optB88-vdW predicts that a neutral Au vacancy (site 1 of 4) in AuInSn (Cm) (36-atom cell) has a density of states within about 0.4 eV of the Fermi level of 0.406 states/eV per atom.
r²SCAN+SOC gives a neutral Al-on-As antisite (site 1 of 2) in In2Al2NAs3 (Amm2) (32-atom cell) a density of states within about 0.4 eV of the Fermi level of 0.148 states/eV per atom.
GGA-PBEsol gives Pd₂HfP₂ (P3̄m1) a density of states within about 0.4 eV of the Fermi level of 0.545 states/eV per atom.
LDA predicts that PdPt₂Ca₃Sr (R3m) has a density of states within about 0.4 eV of the Fermi level of 0.321 states/eV per atom.
r²SCAN+D3(BJ)-ATM predicts that LiBa3Nb2O9 (P-3m1) has a density of states within about 0.4 eV of the Fermi level of 0.654 states/eV per atom.
rev-vdW-DF2 gives tellurium-site bismuth (Bi_{Te}) (site 5 of 6) in Mo₃HfSe₂Te₆ (P3m1) (1 in 24) a density of states within about 0.4 eV of the Fermi level of 0.340 states/eV per atom.
r²SCAN+rVV10 gives the neutral carbon vacancy (V_{C}) (site 1 of 3) in Cr₂Ti₆C₃N₅ (P1) (32-atom cell) a density of states within about 0.4 eV of the Fermi level of 0.311 states/eV per atom, a spin polarisation near the Fermi level of -9.25 %, a net spin moment of the cell of 8.952 μB and a largest spin moment on one atom of 2.458 μB.
GGA-PBEsol predicts that aluminum-site germanium (Ge_{Al}) (site 2 of 2) in Al₂FeMn (I4̄m2) (1 in 18) has a density of states within about 0.4 eV of the Fermi level of 0.749 states/eV per atom, a spin polarisation near the Fermi level of -36.78 %, a net spin moment of the cell of 40.41 μB and a largest spin moment on one atom of 2.493 μB.
r²SCAN predicts that As substituting for In (site 1 of 2) in In3Te4 (R-3m) (1 in 12) has a density of states within about 0.4 eV of the Fermi level of 0.263 states/eV per atom.
GGA-PBEsol predicts that silver-site indium (In_{Ag}) (10-fold site) in Ag₃Te₂ (P2) (1 in 18) has a density of states within about 0.4 eV of the Fermi level of 0.390 states/eV per atom.
LDA predicts that oxygen-site sulfur (S_{O}) (site 4 of 4) in Ti₂MgO₄ (R3m) (1 in 16) has a density of states within about 0.4 eV of the Fermi level of 0.507 states/eV per atom.
r²SCAN+rVV10 gives CSiGe₂ (Pmn2₁) a density of states within about 0.4 eV of the Fermi level of 0.044 states/eV per atom.